Computed values

Calculations on the MoTiC (100) surface (space group I-4m2) (6.3 Å slab) with DFT-PBEsol yield a density of electronic states g(E) within roughly 0.2 eV on either side of the Fermi level of 0.785 states/eV per atom.
With rev-vdW-DF2, we obtain for In substituting for Mo (site 1 of 2) in MoTe2 (space group P21/m) (12.5% In) a density of electronic states g(E) within roughly 0.4 eV on either side of the Fermi level of 0.439 states/eV per atom.
Calculations on the orthorhombic perovskite magnesium metagermanate (001) surface (7.4 Å slab) with DFT-PBEsol yield a γ_surf of 1.40 J/m².
With DFT-PBEsol, we obtain for a slab cut parallel to the (001) plane of Cr (chromium metal) (thickness ≈ 10 Å, Ni substituted for the outermost Cr) (remark: doubtful) a net magnetic moment μ of 0.17 μ_B/atom.
Calculations on a neutral vacant molybdenum site (site 2 of 2) in MoN (molybdenum mononitride) (space group P63/mmc) (periodic cell with 32 atoms) with DFT-r2SCAN yield a density of electronic states g(E) within roughly 0.4 eV on either side of the Fermi level of 0.378 states/eV per atom.
Calculations on Ga2Co (space group P4/mmm) with PET-OMat-S (machine-learned potential) yield an E_f of -0.22 eV/atom.
Calculations on a (10-11)-oriented surface of Ba2N (dibarium nitride) (space group R-3m) (10.1 Å slab) with r²SCAN+D3(BJ) yield a vacuum work function of 2.05 eV.
With DFT-PBE, we obtain for the L12 FeNi3 (111) surface (6.1 Å slab) a density of electronic states g(E) within roughly 0.2 eV on either side of the Fermi level of 0.949 states/eV per atom and a maximum local spin moment of 2.997 μB.